[r2SCAN] V2O5 in Cmm2, (130) surface: surface energy σ = 0.39 J/m²
[r2SCAN] ordered NiSe0.25S0.75 in P-6m2, hexagonal, (10-12) surface (remark: may be polar): surface energy σ = 0.82 J/m²
[r2SCAN] PtBaTe2 in Cmcm, orthorhombic: atomic volume = 34.3 Å3/atom
[r2SCAN] Ni7Fe in P-6m2, hexagonal: largest local moment = 3.16 μ_B, magnetisation μ_0M = 1.11 T, abs(P(E_F)) = 79 %, energy change from FM to the most stable non-FM ordering = 66 meV per magnetic atom
[r2SCAN] Al2Ir2Ba in I4/mmm, tetragonal: bulk modulus B_0 = 108 GPa
[r2SCAN] MnCrK2H7 in Pca2_1, orthorhombic: energy gain ΔE of the spin-spiral (SS) state vs. the lowest collinear state = 0.0 meV per magnetic atom, twist rate of the spin spiral = 0 ° per nm, canting angle from collinear alignment of the spin spiral's closest spins that rotate relative to each other = 0.00 degrees
[r2SCAN+U, by a search for non-collinear orders] W3Fe2O12 in Pc, monoclinic: net magnetisation with non-collinear spins allowed = 0.00 μB per formula unit
[r2SCAN] ScCa4AsS4 in P4/nmm, tetragonal: bulk modulus B_0 = 66 GPa
[HSE06] Sc2RhO5 in C2/c: calculated bandgap = 1.65 eV
[r2SCAN+rVV10] Bi2ZnZr in P4/nmm, tetragonal: atomic volume = 24.9 Å3/atom
[r2SCAN] CrNb3Sb8 in Pm, monoclinic: G = 61 GPa, modulus of elasticity = 147 GPa
[r2SCAN] Al20Cu3Sb21 in P1, triclinic: atomic volume = 28.2 Å3/atom
[r2SCAN] Be2Al2O5 in C2/c: net magnetization = 0.00 Bohr magnetons per atom
[r2SCAN] Ta3CN in P3m1, trigonal: bulk modulus B_0 = 289 GPa
[r2SCAN+rVV10] Pd2SnBi2 in C2/m: D_calc = 11.03 g cm⁻³, decomposition energy (negative if stable) = 47 meV atom⁻¹, crystal binding energy relative to isolated atoms = 3.79 eV/atom, total DOS at the Fermi energy = 0.41 per eV per atom
[spin-polarised G0W0@r2SCAN] iron(II) molybdate in P2/c, monoclinic, start: r²SCAN: energy of the lowest unoccupied d state above the CBM (G0W0 from r2SCAN) = 0.00 eV